Computed values

Ru self-interstitial diffusion along the Σ3 (111)[1-10] symmetric tilt GB in CsCl-type RuAl / GGA-PBEsol (remark: not checked against measurements) / E_segr vs the same defect in bulk RuAl (<0 = bound) -4.44 eV